{"formula": "Sn3Ni3La2Sr", "sg": "C2/m", "xc": "r²SCAN", "density [g/cm^3]": 6.93, "energy relative to the most stable decomposition products [meV atom⁻¹]": 30, "cohesion energy [eV atom⁻¹]": 4.30, "density of states at the Fermi level [per eV per atom]": 0.64}
{"formula": "FeKS2", "sg": "C2/c", "expt.": "density = 2.56 g/cm³", "xc": "r²SCAN", "density [g/cm^3]": 2.64, "energy relative to the most stable decomposition products [meV atom⁻¹]": -62, "cohesion energy [eV atom⁻¹]": 3.90}
{"formula": "MnLiP", "sg": "P4/nmm", "expt.": "density = 3.05 g/cm³ (MnLiP type, measured density)", "xc": "r2SCAN+rVV10", "density [g/cm^3]": 3.30, "energy relative to the most stable decomposition products [meV atom⁻¹]": -74, "cohesion energy [eV atom⁻¹]": 3.63}
{"formula": "AgK2F5", "sg": "P4/mmm", "xc": "r²SCAN", "density [g/cm^3]": 3.19, "cohesion energy [eV atom⁻¹]": 3.25}
{"formula": "FeCrScSi2", "sg": "Pbcm", "xc": "r²SCAN", "density [g/cm^3]": 5.11, "energy relative to the most stable decomposition products [meV atom⁻¹]": 7, "cohesion energy [eV atom⁻¹]": 4.81}
{"formula": "BiBa3N", "sg": "P6_3/mmc", "xc": "r2SCAN+rVV10", "density [g/cm^3]": 6.30, "energy relative to the most stable decomposition products [meV atom⁻¹]": -159, "cohesion energy [eV atom⁻¹]": 3.89}
{"formula": "Mg2SrN2", "sg": "P-3m1", "xc": "r²SCAN", "density [g/cm^3]": 3.80, "energy relative to the most stable decomposition products [meV atom⁻¹]": -30, "cohesion energy [eV atom⁻¹]": 3.83}
{"formula": "VMgKO4", "sg": "I-4", "xc": "r²SCAN", "density [g/cm^3]": 2.44, "energy relative to the most stable decomposition products [meV atom⁻¹]": 61, "cohesion energy [eV atom⁻¹]": 5.30}
{"formula": "BaLiCl3", "sg": "R-3c", "xc": "r2SCAN+rVV10", "density [g/cm^3]": 3.60, "energy relative to the most stable decomposition products [meV atom⁻¹]": 29, "cohesion energy [eV atom⁻¹]": 4.20}
{"formula": "Pa2AlBaN5", "sg": "Immm", "xc": "r²SCAN", "density [g/cm^3]": 9.04, "energy relative to the most stable decomposition products [meV atom⁻¹]": 59, "cohesion energy [eV atom⁻¹]": 6.36}
{"formula": "Lu2YPd2", "sg": "P3m1", "xc": "r²SCAN", "density [g/cm^3]": 9.08, "cohesion energy [eV atom⁻¹]": 4.90, "density of states at the Fermi level [per eV per atom]": 0.428}
{"formula": "Hf2KN3", "sg": "I4/mmm", "xc": "r²SCAN", "density [g/cm^3]": 7.93, "cohesion energy [eV atom⁻¹]": 6.26}
{"formula": "Al2Li15Si3", "sg": "R3m", "xc": "PBE", "density [g/cm^3]": 1.32, "energy relative to the most stable decomposition products [meV atom⁻¹]": 13, "cohesion energy [eV atom⁻¹]": 2.44, "density of states at the Fermi level [per eV per atom]": 0.19}
{"formula": "Co2Se2ICl", "sg": "Pmm2", "xc": "r2SCAN+rVV10", "density [g/cm^3]": 5.66, "energy relative to the most stable decomposition products [meV atom⁻¹]": 103, "cohesion energy [eV atom⁻¹]": 3.43, "density of states at the Fermi level [per eV per atom]": 0.19}
{"formula": "OsLa2Ca7", "sg": "R-3m", "xc": "r²SCAN", "density [g/cm^3]": 2.96, "cohesion energy [eV atom⁻¹]": 3.06}
{"formula": "Bi2Tl3Cs3", "sg": "Cmcm", "xc": "PBE", "density [g/cm^3]": 5.74, "cohesion energy [eV atom⁻¹]": 1.94}
{"formula": "VCaNaO4", "sg": "Cmcm", "xc": "r²SCAN", "density [g/cm^3]": 3.05, "energy relative to the most stable decomposition products [meV atom⁻¹]": 13, "cohesion energy [eV atom⁻¹]": 5.59}
{"formula": "PdLi2S2", "sg": "C2/m", "xc": "r2SCAN+rVV10", "density [g/cm^3]": 3.65, "energy relative to the most stable decomposition products [meV atom⁻¹]": 71, "cohesion energy [eV atom⁻¹]": 3.79}
{"formula": "CuLuTe2", "sg": "P3m1", "xc": "r2SCAN+rVV10", "density [g/cm^3]": 7.63, "energy relative to the most stable decomposition products [meV atom⁻¹]": 32, "cohesion energy [eV atom⁻¹]": 4.39}
{"formula": "Pb5Rh4", "sg": "Fmmm", "xc": "r²SCAN", "density [g/cm^3]": 12.60, "energy relative to the most stable decomposition products [meV atom⁻¹]": 2, "cohesion energy [eV atom⁻¹]": 4.12, "density of states at the Fermi level [per eV per atom]": 0.38}
{"formula": "ReGdO4I2", "sg": "I-4m2", "xc": "r2SCAN+rVV10", "density [g/cm^3]": 5.58, "energy relative to the most stable decomposition products [meV atom⁻¹]": 53, "cohesion energy [eV atom⁻¹]": 5.28}
{"formula": "OsMoSi", "sg": "Pnma", "case": "nonmagnetic calculation", "xc": "r²SCAN", "density [g/cm^3]": 12.28, "cohesion energy [eV atom⁻¹]": 6.41, "density of states at the Fermi level [per eV per atom]": 0.656}
{"formula": "Mn2Cr2VSe6", "sg": "R-3", "xc": "r²SCAN", "density [g/cm^3]": 5.62, "cohesion energy [eV atom⁻¹]": 3.94}
{"formula": "MnBaO2", "sg": "Cmcm", "xc": "r²SCAN", "density [g/cm^3]": 5.53, "energy relative to the most stable decomposition products [meV atom⁻¹]": 94, "cohesion energy [eV atom⁻¹]": 5.07, "density of states at the Fermi level [per eV per atom]": 0.17}